DFT results

clean GaAs (110) facet, reaction H2O(g) → OH* + H* (dissociative adsorption; OH goes to the Ga atom and H to the As atom) at two bonded surface atoms (bare Ga and bare As), surface supercell of 1.35 nm² by r²SCAN+rVV10 => Bader charge on the reacting As atom in the transition state -0.53 e, Bader charge on the reacting Ga atom in the transition state 1.02 e, Bader charge on the reacting O atom in the transition state -1.17 e, Bader charge on the reacting H atom in the transition state 0.11 e
interstitial H near the interface of Si3N4 on GaN(1-100), 1.3 Å into the amorphous Si3N4 from interface 2, bonded to 1 N at charge +1, bonded to 1 Si at charge -1, Fermi level at the VBM of GaN, against H2 molecules by HSE06 (remark: one site in one model; not checked against measurements) => formation energy of the -1 charge state 4.26 eV
V_N near the interfaces of SiO2 on polar-terminated Al0.25Ga0.75N, 3.9 Å into the Al0.25Ga0.75N from interface 1, the metal face, (0001), of Al0.25Ga0.75N against SiO2, at a site bonded to 2 Al + 2 Ga by HSE06 (remark: one site in one model) => net magnetic moment (spin only) in charge state 0 1 μB, d_min(Al-Ga) across the vacancy, q = 0 2.89 Å, largest Hirshfeld-projected spin on any one atom, an Ga atom, charge state 0 0.20 μB
reaction NH3(a) + I(a) → NH2(a) + HI(a) on Ni/Si-terminated (010) NiSi (axis setting b < a < c) by rev-vdW-DF2 (remark: this method missed its lab check) => activation energy Ea (reference: reactants adsorbed separately) 1.59 eV
CO adsorbed on fluorinated bixbyite In2O3(111) with 10.1 F per nm², non-dissociative adsorption, θ = 0.56 nm⁻² by ωB97M-V//r²SCAN+rVV10 (remark: not checked against measurements; one of several forms of this termination) => adsorption energy, negative when adsorption is favourable -0.54 eV
m-ZrO2, technetium-for-zirconium substitution, spin-polarized, total moment 1 μB at charge state +2 and 2 μB at charge state +1 by HISS (remark: the host also self-traps holes; such barriers missed their lab check, and real ones can be far lower) => classical activation energy for hole capture at charge +1, from the CC diagram 0.02 eV, Marcus barrier height for hole trapping at the defect with charge +1 0.01 eV
O at an interstitial site near the interface between (001)-oriented bixbyite In2O3 and an amorphous Al2O3 overlayer, 2.7 Å into the amorphous Al2O3 from interface 2, bonded to 1 Al + 1 In + 1 O at charge +2, bonded to 3 Al at charge -2 by TASK (remark: one site in one model; the defect moves or rebonds away from this site; not converged with the cell's size; its depth differs with its charge; the same calculation in HSE06 missed its lab check) => defect effective U parameter centered on charge state -1 0.09 eV
Si0.5Ge0.5(100), with OH on each dimer's Si and H on its Ge, on alternate sides of the row, surface Si atom (bonded to H, Si and 2 Ge; 1.6 Å below the adsorbate-free surface's top heavy atom) beside reacted SiHCl3 (split into Cl3HOSi (with OH from the slab, with no bond to the surface) and H (on Si)), coverage 0.82 per nm² by PBEsol ΔSCF on r²SCAN+rVV10 geometries (remark: its lab check passed, but had no case like this; one random arrangement of the alloy; other products may be lower) => binding energy Eb of the silicon 2p3/2 level with respect to the vacuum level of the surface without adsorbates (calibrated to one measured line) 103.86 eV, EB(Si 2p3/2) − EB(substrate Si 2p3/2) 0.10 eV
MgO, nitrogen–lithium defect pair (N_O–Li_Mg), charge +3, spin 1/2, about Cs symmetry, nucleus: Mg with 5 O at 1.95 to 2.14 Å and 1 N at 2.34 Å, 2.34 Å from the atom with the most spin, mean of 2 alike by DD-PBE0 on HSE06 geometries => ²⁵Mg quadrupolar coupling constant CQ 7.09 MHz, spin density integrated over the atom's Voronoi cell 0.004 electrons
hafnon (HfSiO4), ruthenium-for-silicon substitution by DD-RSH-CAM (remark: a further charge may be stable) => lowest charge state that is stable -4 e
bare amorphous Al2O3, surface O atom (bonded to H and 2 Al; donating an H bond to O; level with the adsorbate-free surface's top heavy atom) beside reacted acetic acid (split into C2H3O2 (on Al) and H (on O)), coverage 0.90 per nm² by PBEsol ΔSCF on r²SCAN+rVV10 geometries (remark: one small patch, and a learned potential made the glass; other products may be lower) => binding energy Eb of the oxygen 1s level with respect to the vacuum level of the surface without adsorbates (calibrated to one measured line) 537.81 eV, EB(O 1s) − EB(substrate O 1s) 0.92 eV
vacancy-containing Hf0.5Zr0.5O2, antipolar o-phase (Pbca), 1.56% of O lattice sites unoccupied without compensation, on a (111) polar-phase template at -2% epitaxial strain, in its own energetically favored orientation, one Hf16Zr16O63 quasirandom configuration by LDA (remark: not checked against measurements) => film energy relative to the polar orthorhombic phase (Pca2_1) film -21.8 meV per formula unit
tetragonal SrTiO3 (space group I4/mcm), Rh on Ti's site, net spin 3 μB at charge +2 and 2 μB at charge +1 by HISS (remark: depends on the cell's size; may include a distortion of the host itself; from an extrapolated curve; such barriers missed their lab check, and real ones can be far lower) => classical electron trapping barrier from configuration-coordinate potential energy curves, defect charge +2 before capture 1.96 eV
hexagonal HfB2 (space group P6/mmm), structure type AlB2, tensile axis ∥ [2-1-10], other σij = 0 by r²SCAN (remark: past the first instability in r2SCAN) => volumetric strain at a tensile strain of 12.5% 8.8 %, volumetric strain at a tensile strain of 15% 10.7 %, volumetric strain at a tensile strain of 17.5% 12.6 %, volumetric strain at a tensile strain of 20% 14.3 %, volumetric strain at a tensile strain of 22.5% 16.3 %, volumetric strain at a tensile strain of 25% 18.0 %
hexagonal NbB2 (space group P6/mmm), lanthanum diffusion by exchange with a vacancy, Nb-site substitutional–vacancy pair, vacancy also on the Nb site by r²SCAN (remark: not checked against measurements; the ideal crystal is unstable in this method; activation energies built on it missed their lab check) => in-plane migration barrier, (001) plane 5.66 eV, upper bound on the migration barrier for three-dimensional diffusion 9.18 eV, E_saddle,max (solute hops) − E_min (solute–vacancy pair) 3.48 eV
InGaZnO4 (space group P2/m), Al on Zn's site next to a vacancy of In, with its cations ordered, on the In site with 6 O neighbours at a mean 2.19 Å, net spin 2 μB at charge 0 and 1 μB at charge -1 by HSE06 (remark: one charge is never the lowest (negative U); the same atoms are lower as another defect; the spin is unsure) => (0/−) charge transition level above the VBM 0.76 eV, (0/−) charge transition level below the CBM 2.26 eV